Computed values

With PET-OMat-S+D3(BJ) (machine-learned potential), we obtain for CsK2ScV2O8 (P-3m1) (-3% uniaxial strain along [11-20]) an energy relative to the unstrained cell of 5.124 meV/atom and a uniaxial stress, positive in tension of -3.397 GPa.

With PBEsol, we obtain for Ni<sub>3</sub>Pd<sub>2</sub>Co<sub>3</sub> (Pm, No. 6) (biaxially strained by +2% in the (001) plane) a calculated band gap of 0.0 eV.

With PW91, we obtain for PtLa<sub>2</sub>SiO<sub>6</sub> (R-3, No. 148) a density of states within about 0.2 eV of the Fermi level of 0.770 states/eV per atom.

With PBE, we obtain for Cu<sub>2</sub>SrB<sub>2</sub>O<sub>6</sub> (I4/mcm, No. 140) (remark: not the ground state; doubtful) a magnetic moment of 0.1 μB per atom.

Calculations on FeCo2Ni (P3m1) with PBE yield a magnetic moment of 1.6 μB per atom.

With PBEsol, we obtain for low cristobalite (SiO<sub>2</sub>) (+3.6% equibiaxial strain in (001), other strain components zero) an energy relative to the unstrained cell of 5.296 meV/atom and a mean in-plane stress, positive in tension of 1.793 GPa.

Calculations on LiCdC12 (P6/mmm) with GFN1-xTB (tight binding) yield a volume of 12 Å³ per atom.

With PBE, we obtain for ordered Ga<sub>0.25</sub>Al<sub>0.75</sub>P<sub>0.5</sub>As<sub>0.5</sub> (Pm, No. 6) (biaxially strained by -1% in the (001) plane) an energy relative to the unstrained cell of 2.226 meV/atom and a mean in-plane stress, positive in tension of -1.591 GPa.

With MACE-MPA-0 (machine-learned potential), we obtain for ordered Hf<sub>0.5</sub>Ti<sub>0.5</sub>S<sub>2</sub> (I-4m2, No. 119) (pressurized to 5 GPa) a volume of 20 Å³ per atom.

With r2SCAN, we obtain for NbFePb<sub>2</sub>O<sub>6</sub> (P4/mmm, No. 123) (at the lattice parameters of Ba<sub>2</sub>FeNbO<sub>6</sub>) a magnetic moment of 0.5 μB per atom.

Calculations on NbTaO<sub>5</sub> (Pm, No. 6) (biaxially strained by +0.75% in the (001) plane) with MACE-MPA-0 (machine-learned potential) yield a volume of 14 Å³ per atom.

Calculations on BiInAg<sub>9</sub>Au (Pm, No. 6) with PBEsol yield a density of states within about 0.4 eV of the Fermi level of 0.278 states/eV per atom.